Calculated properties

At the the study of a defect (r2SCAN+rVV10, against HSE06's band edges, with one trapped carrier's self-interaction removed) level, K_i in alpha-HgS shows a defect formation energy at mid-gap under the most favorable growth conditions of 1.58 eV and a ΔE_f of the interstitial (E_F at mid-gap, μ of the pure element) of -0.60 eV. According to the study of a defect (r2SCAN, against HSE06's band edges), Ge on S's site in AgHg2BS4 (Pmn21) has a defect formation energy at mid-gap under the most favorable growth conditions of 1.91 eV and a formation energy of the defect on its preferred site (Fermi level at midgap, most favourable chemical potentials) of 1.91 eV. At the the study of a defect (r2SCAN+rVV10, against HSE06's band edges, with one trapped carrier's self-interaction removed) level, Li_Mg in Mg3HgTe4 (P-43m, no. 215) shows a defect formation energy at mid-gap under the most favorable growth conditions of 0.42 eV. At the the study of a defect (r2SCAN, against HSE06's band edges) level, substitutional vanadium on the silicon site in α-quartz SiO2 shows a defect formation energy at mid-gap under the most favorable growth conditions of 1.19 eV. At the the study of a defect (r2SCAN+rVV10, against HSE06's band edges) level, H_i in Sr3Al2N4 (Pnna, no. 52) shows a defect formation energy at mid-gap under the most favorable growth conditions of 0.55 eV. At the the study of a defect (r2SCAN, against HSE06's band edges, with one trapped carrier's self-interaction removed) level, In_Sn in BaSnF6 (R-3, no. 148) shows a defect formation energy at mid-gap under the most favorable growth conditions of 0.02 eV. At the the study of a defect (r2SCAN, against HSE06's band edges, with one trapped carrier's self-interaction removed) level, K_Cd in Cd5OS4 (I-4m2, no. 119) shows a defect formation energy at mid-gap under the most favorable growth conditions of 2.14 eV. At the the study of a defect (r2SCAN+rVV10, against HSE06's band edges) level, Br_i in AgIn2AsS2 (I-4m2, no. 119) shows a defect formation energy at mid-gap under the most favorable growth conditions of 2.34 eV and a ΔE_f of the interstitial (E_F at mid-gap, μ of the pure element) of 1.24 eV. At the the study of a defect (r2SCAN, against HSE06's band edges) level, Co on Bi's site in Aurivillius-phase SrBi2Ta2O9 (Cmc21) shows a defect formation energy at mid-gap under the most favorable growth conditions of 2.09 eV. According to the study of a defect (r2SCAN, against HSE06's band edges), Cl_i in Zn3BeS4 (R3m, no. 160) has a defect formation energy at mid-gap under the most favorable growth conditions of 2.48 eV and a ΔE_f of the interstitial (E_F at mid-gap, μ of the pure element) of 1.22 eV. According to the study of a defect (r2SCAN+rVV10, against HSE06's band edges), Tl on B's site in h-BN (P63/mmc) has a defect formation energy at mid-gap under the most favorable growth conditions of 7.87 eV. According to the study of a defect (r2SCAN, against HSE06's band edges, with one trapped carrier's self-interaction removed), Ag_i in SrCa2O3 (P-3m1, no. 164) has a defect formation energy at mid-gap under the most favorable growth conditions of 5.35 eV and a ΔE_f of the interstitial (E_F at mid-gap, μ of the pure element) of 5.35 eV. At the the study of a defect (r2SCAN, against HSE06's band edges) level, Ni_i in Mg2Ti3O8 (P6_3mc, no. 186) shows a defect formation energy at mid-gap under the most favorable growth conditions of -1.20 eV and a ΔE_f of the interstitial (E_F at mid-gap, μ of the pure element) of -1.20 eV. At the the study of a defect (r2SCAN, against HSE06's band edges) level, interstitial Co in SnS2 (Fd-3m) shows a defect formation energy at mid-gap under the most favorable growth conditions of -0.64 eV and a ΔE_f of the interstitial (E_F at mid-gap, μ of the pure element) of -1.27 eV. According to the study of a defect (r2SCAN, against HSE06's band edges), Sn_Si in pyrite-type SiN2 has a defect formation energy at mid-gap under the most favorable growth conditions of 2.20 eV. According to the study of a defect (r2SCAN, against HSE06's band edges), N_O in K4BaTa6Si4O26 (Amm2, no. 38) has a defect formation energy at mid-gap under the most favorable growth conditions of 2.15 eV. At the the study of a defect (r2SCAN, against HSE06's band edges) level, Mg_i in ZnIn4P4S (R3m, no. 160) shows a defect formation energy at mid-gap under the most favorable growth conditions of 1.06 eV and a ΔE_f of the interstitial (E_F at mid-gap, μ of the pure element) of -0.33 eV. At the the study of a defect (r2SCAN, against HSE06's band edges, with one trapped carrier's self-interaction removed) level, O_i in orthorhombic AgInS2 shows a defect formation energy at mid-gap under the most favorable growth conditions of 1.77 eV and a ΔE_f of the interstitial (E_F at mid-gap, μ of the pure element) of -0.15 eV. At the the study of a defect (r2SCAN, against HSE06's band edges) level, N on O's site in Ag2Zn(CO3)2 (R-3) shows a defect formation energy at mid-gap under the most favorable growth conditions of 3.58 eV. According to the study of a defect (r2SCAN, against HSE06's band edges), Cu on Zn's site in 15R-ZnS (R3m) has a defect formation energy at mid-gap under the most favorable growth conditions of 0.04 eV. According to the study of a defect (r2SCAN, against HSE06's band edges), Zn_i in Al4GeO8 (C2/m, no. 12) has a defect formation energy at mid-gap under the most favorable growth conditions of 1.94 eV and a ΔE_f of the interstitial (E_F at mid-gap, μ of the pure element) of 0.98 eV. According to the study of a defect (r2SCAN+rVV10, against HSE06's band edges), Co_i in Bi4As2S3 (P-3m1, no. 164) has a defect formation energy at mid-gap under the most favorable growth conditions of 1.24 eV and a ΔE_f of the interstitial (E_F at mid-gap, μ of the pure element) of 0.30 eV. At the the study of a defect (r2SCAN, against HSE06's band edges) level, Li_i in CuGaOS (P2_1/c, no. 14) shows a defect formation energy at mid-gap under the most favorable growth conditions of 1.65 eV and a ΔE_f of the interstitial (E_F at mid-gap, μ of the pure element) of -1.14 eV. At the the study of a defect (r2SCAN, against HSE06's band edges) level, interstitial Cu in BaSn3O4 (P-62c) shows a defect formation energy at mid-gap under the most favorable growth conditions of 1.51 eV and a ΔE_f of the interstitial (E_F at mid-gap, μ of the pure element) of 1.51 eV. According to the study of a defect (r2SCAN, against HSE06's band edges), interstitial Cu in CeNBr (P4/nmm) has a defect formation energy at mid-gap under the most favorable growth conditions of 0.67 eV and a ΔE_f of the interstitial (E_F at mid-gap, μ of the pure element) of 0.67 eV. At the the study of a defect (r2SCAN, against HSE06's band edges) level, H_i in Ca6Sn2O (Fm-3m, no. 225) shows a defect formation energy at mid-gap under the most favorable growth conditions of 0.01 eV. At the the study of a defect (r2SCAN, against HSE06's band edges) level, Mg_i in ZnCN2 (I-42d, no. 122) shows a defect formation energy at mid-gap under the most favorable growth conditions of 2.44 eV and a ΔE_f of the interstitial (E_F at mid-gap, μ of the pure element) of 0.02 eV. According to the study of a defect (r2SCAN, against HSE06's band edges), interstitial Mg in kyanite (Al2SiO5) (P-1) has a defect formation energy at mid-gap under the most favorable growth conditions of 2.32 eV and a ΔE_f of the interstitial (E_F at mid-gap, μ of the pure element) of 0.63 eV. At the the study of a defect (r2SCAN, against HSE06's band edges) level, H_i in Al2CTe (I-42d, no. 122) shows a defect formation energy at mid-gap under the most favorable growth conditions of 0.96 eV. According to the study of a defect (r2SCAN+rVV10, against HSE06's band edges), Zr_Nb in NbS2ICl (P-1, no. 2) has a defect formation energy at mid-gap under the most favorable growth conditions of 0.46 eV. According to the study of a defect (r2SCAN, against HSE06's band edges), Al_i in alpha-Bi2Mo3O12 has a defect formation energy at mid-gap under the most favorable growth conditions of 0.51 eV and a ΔE_f of the interstitial (E_F at mid-gap, μ of the pure element) of -5.55 eV. According to the study of a defect (r2SCAN+rVV10, against HSE06's band edges), Na_i in Sb8Se3S9 (P-1, no. 2) has a defect formation energy at mid-gap under the most favorable growth conditions of 0.86 eV and a ΔE_f of the interstitial (E_F at mid-gap, μ of the pure element) of -1.32 eV.